Computed values

ordered In<sub>0.5</sub>Al<sub>0.5</sub>As<sub>0.5</sub>Sb<sub>0.5</sub> [Pm], neutral Sb-site vacancy (next to 2 Al and 2 In), 24-atom cell by DFT-PBEsol => theoretical E<sub>LUMO</sub> − E<sub>HOMO</sub> 0.000 eV
Cs₂ZnP₂Se₆ [#2], chlorine at the selenium position (site 1 of 6), 1 out of 24 by RS-DDH => theoretical E<sub>LUMO</sub> − E<sub>HOMO</sub> 1.545 eV, net μ<sub>spin</sub> per cell 1 μ_B, largest atomic spin magnetic moment 0.199 μ_B
Pb4S2SeTe [R-3m], neutral Pb-on-Te antisite, 32-atom cell by DFT-HSE06 => theoretical E<sub>LUMO</sub> − E<sub>HOMO</sub> 0.000 eV
CuGeF<sub>6</sub> [P-1], neutral Cu on the Ge site, 32-atom cell by HISS => theoretical E<sub>LUMO</sub> − E<sub>HOMO</sub> 1.300 eV, net μ<sub>spin</sub> per cell 7 μ_B, largest atomic spin magnetic moment 1.384 μ_B
Zn<sub>2</sub>HgS<sub>3</sub> [R3], neutral Hg-site vacancy (site 1 of 2), 24-atom cell by DFT-HSE06 => theoretical E<sub>LUMO</sub> − E<sub>HOMO</sub> 0.000 eV
ordered In<sub>0.25</sub>Ga<sub>0.75</sub>As [P3m1], neutral In on the As site (site 2 of 4), 32-atom cell by DFT-r2SCAN => theoretical E<sub>LUMO</sub> − E<sub>HOMO</sub> 0.000 eV
ordered Hg<sub>0.5</sub>Zn<sub>0.5</sub>S<sub>0.5</sub>Te<sub>0.5</sub> [P6<sub>3</sub>mc] by DFT-r2SCAN => theoretical E<sub>LUMO</sub> − E<sub>HOMO</sub> 0.077 eV
Hf4ZrS2Se8 [P3m1], Lu substituting for Hf (site 4 of 4), 1 in 12 by r2SCAN+D3(BJ) => theoretical E<sub>LUMO</sub> − E<sub>HOMO</sub> 0.000 eV, theoretical widest band gap in the vicinity of the Fermi level 0.208 eV